Computed values

Crystal; Symmetry; Method; Result
strontium iron niobate; No. 14; r2SCAN+U; "mean Bader basin volume (Sr) 15.8 Å³; mean Bader basin volume (Fe) 7.4 Å³; mean Bader basin volume (Nb) 8.7 Å³; mean Bader basin volume (O) 12.9 Å³"
Hf3NiPd3As4; No. 6; DFT-r2SCAN; "mean Bader charge (Hf) 1.73 e; mean Bader charge (Ni) -0.17 e; mean Bader charge (Pd) -0.48 e; mean Bader charge (As) -0.89 e"
CaMg2Zn2Sn2; No. 166; DFT-r2SCAN; "colour CIELAB (L*) 83; colour CIELAB (a*) -2; colour CIELAB (b*) -3; colour CIELAB (C*) 4"
Ba2CaPbF8; No. 139; DFT-HSE06; "theoretical least direct gap 6.85 eV; theoretical band gap with spin-orbit coupling 5.79 eV; theoretical least direct gap with spin-orbit coupling 6.31 eV"
YV2Ir2; No. 139; DFT-r2SCAN; "interband ε2 (3 eV) 13; interband ε2 (5 eV) 15"
MoFeP; No. 189; DFT-r2SCAN; magnetic moment 0.00 μB/atom
TiCuAl; No. 74; DFT-r2SCAN; "nearest neighbours (Cu–Al) 2.47 Å; nearest neighbours (Ti–Cu) 2.87 Å"
Li2PaTiS4; P2/m; DFT-r2SCAN; "nearest neighbours (Li–S) 2.59 Å; nearest neighbours (Ti–S) 2.59 Å; nearest neighbours (Pa–S) 2.69 Å"
Fr2LiGdAt6; Fm-3m; r2SCAN+rVV10 shifted to the HSE06 gap; "onset of direct absorption at 10 per μm 4.42 eV; direct absorption at 589 nm 0.00 per μm; efficiency of an ideal solar cell 0.5 μm thick by direct absorption 1.4 %"
Lu4B3C4; P-1; DFT-r2SCAN; "mean Bader charge (Lu) 1.82 e; mean Bader charge (B) 0.74 e; mean Bader charge (C) -2.38 e"
Bi2ZnTiO6; P4mm; r2SCAN+rVV10; "theoretical least direct gap 1.93 eV; theoretical band gap with spin-orbit coupling 0.92 eV"
C18H28F6O6Zn; No. 2; r2SCAN+rVV10 shifted to the HSE06 gap; "onset of direct absorption at 1 per μm 4.37 eV; theoretical onset above band gap 0.00 eV; onset of direct absorption at 10 per μm 4.61 eV; direct absorption at 589 nm 0.00 per μm; efficiency of an ideal solar cell 0.5 μm thick by direct absorption 0.0 %"
ordered Cs1.5Rb0.5AuP; No. 6; r2SCAN+rVV10; theoretical least direct gap with spin-orbit coupling 0.95 eV
barium tetragermanate; No. 150; DFT-r2SCAN; "electron density of states mass 0.39 m_e; effective density of conduction states at 300 K 6e+18 per cm³; distance to the next conduction band 1.54 eV; hole mass 4.9 m_e; hole density of states mass 12 m_e; effective density of valence states at 300 K 1e+21 per cm³"
MgVAsO6; No. 163; DFT-r2SCAN; theoretical band gap 1.74 eV
Ca2Fe2Ge2C; No. 12; DFT-r2SCAN; magnetic moment 0.00 μB/atom
AgFe2Cl6; No. 5; r2SCAN+U+rVV10; formation energy -0.94 eV/atom
HgGaAlS4; No. 82; r2SCAN shifted to the HSE06 gap; "refractive index at long wavelengths 2.36; electronic permittivity 5.59; refractive index at 589 nm 2.50; birefringence at long wavelengths 0.039; birefringence at 589 nm 0.049; Abbe number 12"
MnPdRh2S8; No. 10; DFT-r2SCAN; "electrons per atom (filled shells, S 3p) 4.3; band centre from the Fermi level (filled shells, S 3p) -5.29 eV"
C4H4Mn3O10P2; P-1; r2SCAN+U+rVV10; magnetic moment 0.22 μB/atom
filled skutterudite PrOs4Sb12; -; DFT-r2SCAN; "absorption of a small sphere in water (400 to 700 nm) 7.2 μm²/μm³; absorption of a small sphere in water (700 to 1350 nm) 2.4 μm²/μm³"
Sc4Ga2S; C2/m; DFT-r2SCAN; "permittivity at 633 nm (ε1) 1.5; permittivity at 633 nm (ε2) 16"
Sr2(AsO4)Br; Pbcm; DFT-r2SCAN; "mean Bader charge (Sr) 1.66 e; mean Bader charge (As) 2.78 e; mean Bader charge (O) -1.33 e; mean Bader charge (Br) -0.80 e"
MoFeIr6; No. 123; DFT-r2SCAN; formation energy -0.24 eV/atom